Computed values

compound  space group  case  method  remark  formation energy [eV]  experiment
CrFeO3  R-3  neutral Fe-on-Cr antisite, 40-atom cell, from the pure elements  DFT (r2SCAN)  -  1.9  -
Cu7Pd  Pmmm, #47  neutral Cu antisite on the Pd site, 32-atom cell, Pd-rich  DFT (LDA)  -  0.2  -
NaLiTaNbO6  R3  neutral Ta vacancy, 40-atom cell, from the pure elements  SevenNet-l3i5 (machine-learned potential)  -  16.2  -
Ge  R-3m, #166  neutral monovacancy, under +1.6% of biaxial strain in the (111) plane, 32-atom cell, from the pure elements  Tersoff (force field)  -  3.4  Ge (Fd-3m): vacancy formation energy = 2 eV (quenching)
Sn2Mg2As3  R3m, #160  neutral Mg vacancy (3-fold site), 28-atom cell, from the pure elements  PW91  doubtful: it includes the strain energy of another functional's geometry  1.2  -
Zn2Cd3BeS6  P3m1, #156  neutral Xe interstitial, 36-atom cell, from the pure elements  DFT (r2SCAN)  doubtful: the cells may differ in a second way, such as a distortion that only some of them made, so their differences needn't come from the stated change  4.7  -
AlCuTe2  R3m, #160  neutral interstitial Cu, 28-atom cell, from the pure elements  SevenNet-0 (machine-learned potential)  -  0.7  -
CoLiAs  P4/nmm, #129  neutral Co vacancy, 24-atom cell, from the pure elements  PET-OMat-S (machine-learned potential)  -  1.0  -
HfTe2  P-3m1, #164  neutral Te vacancy, 27-atom cell, Hf-rich  DFT-PBE  doubtful: it includes the strain energy of another functional's geometry  1.4  -
NbTiB2  Amm2, #38  neutral B vacancy (site 2 of 2), 28-atom cell, from the pure elements  PET-OMat-S (machine-learned potential)  -  3.1  -
Hf2TaC3  I4/mmm  neutral Ta vacancy, 30-atom cell, from the pure elements  SevenNet-l3i5 (machine-learned potential)  -  5.8  -
rocksalt CdS  -  neutral interstitial S, 32-atom cell, S-rich  r2SCAN+D3(BJ)  doubtful: it includes the strain energy of another functional's geometry  1.3  -
Ruddlesden–Popper Ti2Sr3O7  I4/mmm, #139  neutral Sr vacancy (12-fold site), 24-atom cell, from the pure elements  SevenNet-l3i5 (machine-learned potential)  -  8.5  -
AlFe2B2 MAB phase  -  neutral Al vacancy, 25-atom cell, from the pure elements  DFT-PBE  -  2.3  -
Ge2Si  Pm, #6  neutral Si vacancy (site 4 of 4), 24-atom cell, Si-rich  DFT-PBE  -  2.2  -
SnSi4Ge5  Cm  neutral Si vacancy (site 2 of 2), 30-atom cell, from the pure elements  DFT-PBE  doubtful: it includes the strain energy of another functional's geometry  2.0  -